Relaxed structures from a DFT study of these cases:
- (1-ethyl-1,4-cyclohexadiene)(ethylbenzene)ruthenium adsorbed on a full inhibitor layer of trimethoxy(propyl)silane (bound by Si(nPr)(OMe)3 + H* → SiC5H13O2* + CH4O; 2.8 per nm²) on amorphous SiO2 with 4.1 OH per nm²
- the reaction [C5H13O2Si]* + Ru(PhEt)(Et-chd) → [C5H13O2Si]Ru(PhEt)* + Et-chd (Ru(PhEt)(Et-chd) = (1-ethyl-1,4-cyclohexadiene)(ethylbenzene)ruthenium) at a full inhibitor layer of trimethoxy(propyl)silane (bound by Si(nPr)(OMe)3 + H* → SiC5H13O2* + CH4O; 2.8 per nm²) on amorphous SiO2 with 4.1 OH per nm²
- the reaction Ru(PhEt)(Et-chd) → Ru(PhEt)* + Et-chd (Ru(PhEt)(Et-chd) = (1-ethyl-1,4-cyclohexadiene)(ethylbenzene)ruthenium) at a full inhibitor layer of trimethoxy(propyl)silane (bound by Si(nPr)(OMe)3 + H* → SiC5H13O2* + CH4O; 2.8 per nm²) on amorphous SiO2 with 4.1 OH per nm²
- the reaction O-H* + Ru(PhEt)(Et-chd) → O-Ru(PhEt)(Et-chd·H)* (Ru(PhEt)(Et-chd) = (1-ethyl-1,4-cyclohexadiene)(ethylbenzene)ruthenium) at a full inhibitor layer of trimethoxy(propyl)silane (bound by Si(nPr)(OMe)3 + H* → SiC5H13O2* + CH4O; 2.8 per nm²) on amorphous SiO2 with 4.1 OH per nm²
- (1-ethyl-1,4-cyclohexadiene)(ethylbenzene)ruthenium adsorbed on a full inhibitor layer of trimethoxy(propyl)silane (bound by Si(nPr)(OMe)3 + H* → SiC5H13O2* + CH4O; 2.8 per nm²), less one molecule per cell, on amorphous SiO2 with 4.1 OH per nm²
- the reaction O-H* + Ru(PhEt)(Et-chd) → O-Ru(PhEt)(Et-chd·H)* (Ru(PhEt)(Et-chd) = (1-ethyl-1,4-cyclohexadiene)(ethylbenzene)ruthenium) at a full inhibitor layer of trimethoxy(propyl)silane (bound by Si(nPr)(OMe)3 + H* → SiC5H13O2* + CH4O; 2.8 per nm²), less one molecule per cell, on amorphous SiO2 with 4.1 OH per nm²
- the reaction [C5H13O2Si]* + Ru(PhEt)(Et-chd) → [C5H13O2Si]Ru(PhEt)* + Et-chd (Ru(PhEt)(Et-chd) = (1-ethyl-1,4-cyclohexadiene)(ethylbenzene)ruthenium) at a full inhibitor layer of trimethoxy(propyl)silane (bound by Si(nPr)(OMe)3 + H* → SiC5H13O2* + CH4O; 2.8 per nm²), less one molecule per cell, on amorphous SiO2 with 4.1 OH per nm²
- the reaction Ru(PhEt)(Et-chd) → Ru(PhEt)* + Et-chd (Ru(PhEt)(Et-chd) = (1-ethyl-1,4-cyclohexadiene)(ethylbenzene)ruthenium) at a full inhibitor layer of trimethoxy(propyl)silane (bound by Si(nPr)(OMe)3 + H* → SiC5H13O2* + CH4O; 2.8 per nm²), less one molecule per cell, on amorphous SiO2 with 4.1 OH per nm²

They can include metastable forms and reference structures, such as a clean host or a free molecule. Learned potentials proposed many of the starting structures, and made any amorphous part.

A slab (C36H82O68RuSi33), relaxed in r2SCAN+rVV10 with the first 34 atoms held:
220
Lattice="12.0481 0 0 -0.1842 12.0409 0 0 0 32.5" pbc="T T F"
H 6.495 8.504 6
H 1.397 2.37 6.221
H 5.891 4.253 6.189
H 11.44 11.547 6.236
O 0.269 11.591 6.618
O 0.771 2.226 6.933
O 8.161 3.645 7.092
H 10.633 4.226 7.212
Si 6.606 3.958 7.436
Si 6.571 8.685 7.449
Si 0.771 0.764 7.654
O 7.192 10.182 7.744
H 2.94 4.14 7.884
Si 9.444 3.98 8.027
O 5.941 2.668 8.148
O 7.549 7.546 8.092
O 5.076 8.57 8.086
O 2.237 0.405 8.21
O 6.488 5.182 8.481
O 9.145 0.083 8.704
O 11.695 0.874 8.784
O 9.067 5.368 8.81
O 3.884 10.753 8.875
O 9.703 2.679 8.951
Si 7.654 6.183 8.968
Si 7.948 10.878 9.001
Si 3.326 0.06 9.347
Si 10.2 1.178 9.301
Si 4.285 9.267 9.312
O 8.806 9.659 9.647
O 2.968 8.441 9.835
O 6.863 11.426 10.101
O 5.329 9.28 10.562
O 2.308 11.819 10.685
Si 3.015 4.3 9.327
O 3.043 5.896 9.459
O 4.471 1.159 9.659
Si 5.36 2.511 9.66
O 4.372 3.735 9.993
O 1.789 3.618 10.143
O 7.295 6.474 10.509
Si 2.863 7.021 10.57
O 6.532 2.617 10.779
O 10.348 1.104 10.905
Si 9.187 9.473 11.219
O 1.415 6.777 11.263
O 10.657 10.039 11.499
O 11.731 3.287 11.569
O 4.131 7.041 11.596
O 9.032 3.172 11.739
Si 1.298 3.327 11.661
O 9.014 7.957 11.732
Si 7.105 11.481 11.719
Si 10.445 2.373 11.923
Si 4.988 8.399 11.921
Si 7.599 2.444 11.984
Si 7.677 7.061 11.957
Si 1.979 0.304 12.116
O 7.932 0.865 12.069
O 8.159 10.342 12.102
O 1.966 1.936 12.201
O 0.292 11.85 12.342
O 6.415 7.94 12.528
O 1.732 4.576 12.639
Si 1.189 6.117 12.73
Si 11.383 10.648 12.807
O 5.886 11.28 12.773
O 4.012 9.269 12.875
O 7.998 5.877 12.983
O 2.715 11.622 13.237
O 11.73 6.102 13.325
O 0.211 9.391 13.333
O 10.712 1.848 13.418
O 7.059 2.829 13.461
O 1.933 7.203 13.702
Si 3.335 10.296 13.93
O 10.337 11.301 13.877
Si 1.117 8.494 14.325
Si 5.895 11.356 14.417
Si 10.24 0.75 14.505
O 9.262 4.148 14.51
H 5.335 4.847 14.471
Si 8.565 5.619 14.482
H 4.472 3.298 14.598
Si 7.322 1.972 14.836
O 9.704 6.748 14.819
O 6.152 0.846 14.876
O 8.701 1.107 14.866
H 3.595 4.816 14.857
Si 11.288 6.488 14.861
H 4.457 7.59 14.853
O 2.267 9.491 14.852
O 4.467 10.805 14.945
H 1.32 2.366 15.048
H 10.065 4.057 15.034
C 4.551 4.311 15.008
O 7.013 10.426 15.118
H 9.607 9.227 15.337
H 2.557 1.12 15.362
O 0.075 7.806 15.363
O 7.384 5.701 15.562
H 6.998 6.592 15.729
C 2.017 1.969 15.794
O 11.658 5.241 15.832
O 11.085 0.935 15.856
C 4.778 7.656 15.894
H 2.739 2.745 16.049
O 6.163 8 15.951
O 7.105 2.882 16.135
O 4.822 4.294 16.406
H 4.647 6.681 16.365
H 4.163 8.395 16.409
Si 6.843 9.427 16.419
C 9.563 9.424 16.407
H 9.728 10.488 16.574
O 0.362 11.059 16.671
H 10.345 8.855 16.906
Si 0.093 0.554 17.04
O 1.339 1.599 16.985
O 8.312 9.017 16.953
H 9.532 2.602 17.147
Si 5.946 3.394 17.183
H 9.117 4.324 17.18
H 2.283 6.83 17.166
H 4.81 1.23 17.271
H 0.99 9.243 17.372
H 2.244 10.503 17.352
H 9.021 0.13 17.494
Si 11.709 5.16 17.483
H 4.771 10.163 17.498
C 1.187 10.301 17.548
H 1.973 4.419 17.587
C 9.608 3.519 17.73
C 5.828 10.152 17.788
H 6.211 6.265 17.949
O 10.842 6.486 17.901
H 6.091 11.205 17.934
C 5.154 1.947 18.027
O 10.983 3.8 17.986
H 7.921 5.831 18.031
C 1.373 5.139 18.154
C 2.078 6.497 18.19
H 3.2 2.805 18.329
O 6.592 4.271 18.394
C 6.941 5.644 18.471
C 9.007 0.083 18.586
H 5.921 1.421 18.613
H 4.042 5.679 18.579
H 1.414 7.254 18.622
H 0.975 10.524 18.599
H 9.084 3.388 18.678
C 11.486 0.66 18.768
H 8.702 1.072 18.938
C 3.984 2.346 18.935
H 5.849 8.302 18.911
H 10.424 10.714 18.86
H 8.057 11.405 18.879
H 3.067 0.389 19.013
H 11.192 1.696 18.956
C 3.37 6.436 18.991
H 3.891 7.395 18.998
C 6 9.371 19.098
H 1.315 4.727 19.17
C 10.422 6.789 19.224
H 9.657 7.565 19.162
C 10.177 11.736 19.166
H 0.314 0.5 19.409
H 7.036 9.46 19.442
H 6.958 5.929 19.525
H 4.312 3.115 19.643
C 3.388 1.174 19.702
H 9.996 5.909 19.719
H 11.259 7.158 19.825
H 4.006 9.746 19.864
H 3.162 6.162 20.029
C 5.047 9.836 20.189
H 2.517 1.486 20.285
H 10.095 11.712 20.258
H 4.117 0.743 20.392
H 11.653 3.648 20.441
H 5.221 10.884 20.436
H 6.535 2.819 20.673
H 5.551 4.8 20.715
H 7.697 0.624 20.838
H 9.224 3.748 21.029
H 9.81 2.089 21.056
H 5.165 9.25 21.104
C 6.347 2.179 21.528
C 11.33 3.564 21.481
C 7.008 0.92 21.618
C 9.888 3.057 21.565
C 5.505 5.026 21.78
H 4.99 5.981 21.894
H -0.041 2.879 21.998
H 11.428 4.546 21.952
H 3.786 3.771 22.113
H 6.529 5.135 22.149
C 4.783 3.927 22.547
C 5.499 2.605 22.569
C 6.743 0.025 22.691
H 7.038 11.095 22.718
C 9.426 2.918 22.987
H 10.069 0.856 23.226
H 8.896 4.994 23.178
Ru 7.518 2.02 23.443
H 4.615 4.239 23.581
C 5.912 0.442 23.738
C 5.349 1.748 23.701
C 9.628 1.718 23.72
C 9.214 4.169 23.822
H 10.103 4.511 24.381
H 4.754 2.094 24.539
H 5.55 11.84 24.591
C 8.065 3.69 24.681
H 7.272 4.376 24.963
C 9.607 1.804 25.232
C 8.265 2.486 25.404
H 9.584 0.804 25.669
H 10.461 2.343 25.678
H 7.629 2.236 26.246
